Within r2SCAN, an In atom (bonded to 5 O; 3.67 Å from the defect) at an O vacancy holding one H (charge +1; as H on metal; the missing O was bonded to 2 Ga and 1 Zn; nearest metals Zn at 2.0 Å, Ga at 2.5 Å, Ga at 3.3 Å, In at 3.6 Å and In at 3.7 Å) in low-density a-InGaZnO$_{4}$ model with ρ = 4.75 g·cm⁻³ (remark: such values missed their lab check, which had only other elements; a learned potential made the glass; includes a lasting rearrangement of the glass) is found to have a quadrupole coupling C_Q of ¹¹⁵In of 308 MHz and a field-gradient asymmetry η of 0.39. rutile TiO2 with 3 Si for Ti in 8 formula units (one quasi-random cell, stress-free, space group C2/m, the ideal rutile cell's axes a ≤ b, single domain at 0 K and fixed strain) was studied in LDA (remark: the same calculation in r2SCAN+rVV10 missed its lab check; functionals give different space groups; undoped rutile TiO2 comes out much too soft), where its mean static permittivity equals 44.6, its static permittivity along a equals 47.8, its static permittivity along b equals 47.8 and its static permittivity along c equals 38.1. Vacancy-mediated manganese diffusion in WC (space group P$\bar{6}$m2) (substituting for C, as a complex with a vacant C site) was studied in optB86b-vdW on r2SCAN geometries (remark: the same calculation in r2SCAN missed its lab check), where its activation energy of diffusion at a fixed vacancy concentration equals 2.91 eV. InCl$_{3}$ adsorbate on a bare silicon (100) substrate, p(2×2) buckled-dimer surface (molecular adsorption, coverage 0.85 nm⁻²) was studied in HSE06-D3//r2SCAN+rVV10 (remark: the same calculation in r2SCAN+rVV10 missed its lab check; partly dissociated, with a bond stretched by over 18%; counts from the monomer, though the vapour can be largely dimers; at best metastable, as a reacted form is lower in r2SCAN+rVV10), where its adsorption energy (negative if bound) equals -3.60 eV. Within LAK on r2SCAN geometries, a Ga atom (bonded to 4 O at 1.81 to 1.93 Å) in amorphous oxide of In and Ga in the atomic ratio 1:1 (quenched sample no. 3, free of defects) (remark: such values missed their lab check; a learned potential made the glass) is found to have a quadrupole coupling C_Q of ⁷¹Ga of -18.2 MHz. Within binary-encounter-Bethe (BEB) theory on Hartree-Fock orbitals with an ωB97M-V threshold, gaseous Mo(OMe)4 (name: tetramethoxomolybdenum) (remark: not checked against measurements; its ionization threshold is unsure; Hartree-Fock's electronic state may differ from DFT's; a ground state's spin is unsure) is found to have an electron-impact ionization rate coefficient (Maxwellian electrons, kT = 2 eV) of 8.7e-16 m³/s, an electron-impact ionization rate coefficient (Maxwellian electrons, kT = 3 eV) of 4.8e-15 m³/s, an electron-impact ionization rate coefficient (Maxwellian electrons, kT = 5 eV) of 2.7e-14 m³/s and an electron-impact ionization rate coefficient (Maxwellian electrons, kT = 10 eV) of 1.4e-13 m³/s. An H atom (neighbours Ga at 1.78 Å (which has 2 O), Zn at 1.80 Å (3 O), In at 2.23 Å (5 O); nearest O at 2.67 and 2.79 Å) at an O vacancy holding one H (charge 0; as H on metal; the missing O was bonded to 1 In, 1 Ga and 1 Zn; nearest metals Zn at 2.0 Å, Ga at 2.2 Å, In at 2.2 Å, Ga at 3.0 Å and Zn at 3.5 Å) in amorphous mixed oxide of indium, gallium and zinc in the atomic proportions 2:1:1 was studied in HSE06 on r2SCAN geometries (remark: not checked against measurements; a learned potential made the glass; the structure isn't a minimum in HSE06; it may ionize in a larger cell; this form is never the stable one in HSE06), where its isotropic ¹H hyperfine coupling equals 83.3 MHz, its principal ¹H hyperfine value (smallest in size) equals 78.6 MHz, its principal ¹H hyperfine value (middle in size) equals 78.8 MHz and its principal ¹H hyperfine value (largest in size) equals 92.6 MHz. Pd$_{5}$ZnP (space group P4/mmm) was studied in TASK (remark: not checked against measurements), where its ballistic conductance per area (across the (001) plane) equals 0.540 ×10¹⁵ S/m², its ballistic conductance per area (across the (100) plane) equals 0.415 ×10¹⁵ S/m², its ballistic conductance per area (across the (110) plane) equals 0.455 ×10¹⁵ S/m², its ballistic conductance per area (across the (101) plane) equals 0.481 ×10¹⁵ S/m², its ballistic conductance per area (across the (111) plane) equals 0.482 ×10¹⁵ S/m² and its ballistic conductance per area (mean over all planes) equals 0.488 ×10¹⁵ S/m². The band of the Hf-N stretch of N bonded to two C and Hf (mixed with the rock of CH3 bonded to C; the higher in wavenumber of 2 such; one mode per cell) at the reacting site after the step Ge-H* + Hf(NEtMe)4 → Ge-Hf(NEtMe)3* + HNEtMe on H-terminated Ge(100)-(2×1) (one H per dimer atom) (cell area 1.3 nm²) was studied in rev-vdW-DF2 (remark: the product may have lower forms), where its harmonic wavenumber equals 563 cm-1. Within PBEsol on r2SCAN geometries, an Cu atom dissolved interstitially in amorphous W$_{2}$N (starting positions at the largest voids, after relaxation, mean over sites) (remark: the same calculation in r2SCAN missed its lab check; a learned potential made the glass; other atoms move most in some hops; the glass settled further at some sites; a lower path may be missing; single hops understate the barrier to diffusion) is found to have a barrier of the easiest single hop of 0.97 eV and a solution energy at the easiest hop's saddle (against bulk Cu) of 1.66 eV. Within r2SCAN on r2SCAN+rVV10 geometries, the reaction Al-N + H2 → Al-H + H-N of one molecule with one Al-N bond in AlN in the amorphous state (minimum encountered when sampling such bonds) (remark: the same calculation in r2SCAN+rVV10 missed its lab check on reaction energies; a learned potential made the glass; the search is unsure in glasses with a metal; the attacked bond doesn't fully break) is found to have a reaction energy (from the free gas and the empty glass, negative if favourable) of -0.87 eV. the [Fe(NH$_{3}$)$_{2}$(H$_{2}$O)$_{4}$]2+ cation in aqueous media (spin quintet, in an octahedral ligand field) was studied in B3LYP-D4/C-PCM with no outer waters, where its O-H bond length of the most positive H equals 0.971 Å, its zero-point energy equals 451.1 kJ/mol and its coordination number of Fe equals 6.